crystal & space group & system & functional & result \\
\hline
NaCl-type ScSe & - & uniaxial strain ε = +1.6% along [111] & GGA-PBE & density of states within about 0.2 eV of the Fermi level 0.644 states/eV per atom; mean Fermi velocity 6.181 10⁵ m/s; energy relative to the unstrained cell 1.016 meV/atom; uniaxial stress, positive in tension 0.990 GPa \\
BiRuFe2O6 & #146 & - & GGA-PBE & density of states within about 0.2 eV of the Fermi level 0.561 states/eV per atom; spin polarisation near the Fermi level -87.33 %; largest spin moment on one atom 3.635 μB \\
SiSn & I-4m2 & at 6 GPa & GGA-PBEsol & density of states within about 0.2 eV of the Fermi level 0.376 states/eV per atom; mean Fermi velocity 13.02 10⁵ m/s \\
TaVS5 & I4mm & - & LAK & density of states within about 0.2 eV of the Fermi level 0.554 states/eV per atom \\